Simulation summary

orthorhombic NaPbIF2 (Cmcm) by r2SCAN shifted to the HSE06 gap + spin-orbit coupling -> direct absorption onset at α = 1 μm⁻¹ 3.55 eV, calculated optical absorption onset relative to Eg 0.32 eV, direct absorption onset at α = 10 μm⁻¹ 3.86 eV, direct optical absorption coefficient α at λ = 589 nm 0.00 per μm, limiting efficiency of a 0.5-micrometre-thick solar cell based on the direct absorption spectrum 1.1 %
tetragonal Rb2HfI2Cl4 (I4/mmm) by r2SCAN shifted to the HSE06 gap + spin-orbit coupling -> direct absorption onset at α = 1 μm⁻¹ 3.88 eV, calculated optical absorption onset relative to Eg 0.12 eV, direct absorption onset at α = 10 μm⁻¹ 4.12 eV, direct optical absorption coefficient α at λ = 589 nm 0.00 per μm, limiting efficiency of a 0.5-micrometre-thick solar cell based on the direct absorption spectrum 0.2 %
C12H8P8 (P-1) by r2SCAN+rVV10 shifted to the HSE06 gap -> direct absorption onset at α = 1 μm⁻¹ 2.90 eV, calculated optical absorption onset relative to Eg 0.06 eV, direct absorption onset at α = 10 μm⁻¹ 3.48 eV, direct optical absorption coefficient α at λ = 589 nm 0.00 per μm, limiting efficiency of a 0.5-micrometre-thick solar cell based on the direct absorption spectrum 5.6 %
monoclinic LaBS3O12 (C2/c) by r2SCAN shifted to the HSE06 gap -> direct absorption onset at α = 1 μm⁻¹ 7.59 eV, calculated optical absorption onset relative to Eg 0.01 eV, direct absorption onset at α = 10 μm⁻¹ 7.69 eV, direct optical absorption coefficient α at λ = 589 nm 0.00 per μm, limiting efficiency of a 0.5-micrometre-thick solar cell based on the direct absorption spectrum 0.0 %